First-principles data

We ran PET-OMat-S (machine-learned potential) on a neutral vacancy on the silver sublattice (next to 7 Ag, 2 Au and 2 Sn) in trigonal SnAg7Au3 in P3m1, trigonal (supercell size: 33 atoms, reference: pure elements) and found that its defect formation enthalpy ΔHf is 0.44 eV. We ran BLYP on a neutral vacancy on the yttrium sublattice in tetragonal In3Sc2YN6 in P4/mmm, tetragonal (supercell size: 48 atoms, reference: pure elements) (remark: doubtful: it includes the strain energy of another functional's geometry) and found that its defect formation enthalpy ΔHf is 8.00 eV. When a neutral iridium antisite on the zirconium site in tetragonal IrZrBa in P4/nmm, tetragonal (supercell size: 24 atoms, reference: pure elements) is calculated with GGA-PBEsol, the defect formation enthalpy ΔHf is 1.56 eV. When a neutral Sr-on-Ba antisite (site 2 of 2) in Ba4SrTe5 in R-3m (30-atom cell, from the pure elements) is calculated with PBEsol+D3(BJ) (remark: doubtful: it includes the strain energy of another functional's geometry), the defect formation enthalpy ΔHf is 0.33 eV. We ran HSE06 on a neutral vacancy on the carbon sublattice (site 3 of 3) in trigonal NbTa2C3 in P-3m1, trigonal (supercell size: 48 atoms, reference: pure elements) (remark: doubtful: it includes the strain energy of another functional's geometry) and found that its defect formation enthalpy ΔHf is 0.54 eV. When a neutral vacancy on the magnesium sublattice in tetragonal ordered Mg0.5Zn0.5La2 in P4/mmm, tetragonal (supercell size: 24 atoms, reference: pure elements) is calculated with GGA-PBEsol, the defect formation enthalpy ΔHf is 1.17 eV. We ran HSE06+D3(BJ) on a neutral helium interstitial defect in monoclinic SbSI in C2/m, monoclinic (supercell size: 36 atoms, reference: pure elements) (remark: doubtful: it includes the strain energy of another functional's geometry) and found that its defect formation enthalpy ΔHf is 0.34 eV. We ran N12 on the neutral indium self-interstitial in tetragonal InB4PSb4 in I-4, tetragonal (supercell size: 30 atoms, reference: pure elements) (remark: doubtful: it includes the strain energy of another functional's geometry) and found that its defect formation enthalpy ΔHf is 3.57 eV. We ran r²SCAN on a neutral vacancy on the germanium sublattice in orthorhombic Zn3Y2Ge in Fmmm, orthorhombic (supercell size: 36 atoms, reference: pure elements) and found that its defect formation enthalpy ΔHf is 2.66 eV. When a neutral vacancy on the lead sublattice in tetragonal ordered PbSe0.5Te0.5 in I41/amd, tetragonal (supercell size: 32 atoms, reference: pure elements) is calculated with PET-OMat-S (machine-learned potential), the defect formation enthalpy ΔHf is 1.76 eV. We ran rVV10 on a neutral tellurium antisite on the sulfur site (site 3 of 4) in trigonal Pt5S4Se3Te3 in P3m1, trigonal (supercell size: 45 atoms, reference: pure elements) and found that its defect formation enthalpy ΔHf is -0.08 eV. When a neutral oxygen interstitial defect in tetragonal ZnSr4 in I4/mmm, tetragonal (Zn-rich limit, 25-atom supercell) is calculated with MACE-MPA-0 (machine-learned potential), the defect formation enthalpy ΔHf is -5.43 eV. When a neutral vacancy on the nitrogen sublattice in cubic Al2Y6N in Fm-3m, cubic (supercell size: 36 atoms, reference: pure elements) is calculated with HSE06 (remark: doubtful: it includes the strain energy of another functional's geometry), the defect formation enthalpy ΔHf is 4.10 eV. We ran GGA-PBEsol on a neutral vacancy on the selenium sublattice (site 1 of 5) in a sheet of Sn4TiSe10 (supercell size: 30 atoms, reference: pure elements) and found that its defect formation enthalpy ΔHf is 0.90 eV. When a neutral vacancy on the carbon sublattice in trigonal Au3NiKC6N6 in P312, trigonal (supercell size: 34 atoms, reference: pure elements) is calculated with vdW-DF2 (remark: doubtful: it includes the strain energy of another functional's geometry), the defect formation enthalpy ΔHf is 3.21 eV. When a neutral vacancy on the nitrogen sublattice (next to 4 Ta) in orthorhombic Ta2MgN4 in Cmcm, orthorhombic (supercell size: 42 atoms, reference: pure elements) is calculated with PET-OMat-S (machine-learned potential), the defect formation enthalpy ΔHf is 2.40 eV. We ran r²SCAN on a neutral hydrogen interstitial defect in rhombohedral AlRh3La2 in R-3m, rhombohedral (supercell size: 24 atoms, reference: pure elements) and found that its defect formation enthalpy ΔHf is -0.07 eV. We ran SCAN on the neutral rhodium self-interstitial in trigonal CoRhSrO6 in P312, trigonal (supercell size: 27 atoms, reference: pure elements) (remark: doubtful: it includes the strain energy of another functional's geometry) and found that its defect formation enthalpy ΔHf is -2.34 eV. When a neutral vacancy on the bismuth sublattice (12-fold site) in tetragonal Bi2Ba5O2 in P4/mmm, tetragonal (supercell size: 36 atoms, reference: pure elements) is calculated with HSE06 (remark: doubtful: it includes the strain energy of another functional's geometry), the defect formation enthalpy ΔHf is 3.66 eV. We ran HSE06 on a neutral vacancy on the gallium sublattice (8-fold site) in tetragonal Ga3RhCa in I4mm, tetragonal (supercell size: 25 atoms, reference: pure elements) (remark: doubtful: it includes the strain energy of another functional's geometry) and found that its defect formation enthalpy ΔHf is 1.39 eV. When a neutral Se-on-Sn antisite in Ag2CuSnSe4 in I-42m (32-atom cell, from the pure elements) is calculated with r2SCAN+SOC (remark: doubtful: it includes the strain energy of another functional's geometry), the defect formation enthalpy ΔHf is 2.39 eV. We ran optPBE-vdW on a neutral As vacancy (4-fold site) in Ca2AgCu4As3 in P-4m2 (30-atom cell, from the pure elements) (remark: doubtful: it includes the strain energy of another functional's geometry) and found that its defect formation enthalpy ΔHf is 1.82 eV. We ran SevenNet-l3i5 (machine-learned potential) on a neutral vacancy on the tungsten sublattice in cubic Ir7W in Fm-3m, cubic (Ir-rich limit, 32-atom supercell) and found that its defect formation enthalpy ΔHf is 0.54 eV. We ran PET-OMAD-S (machine-learned potential) on a neutral lithium interstitial defect in trigonal HfCu2As2 in P-3m1, trigonal (supercell size: 30 atoms, reference: pure elements) and found that its defect formation enthalpy ΔHf is -0.66 eV.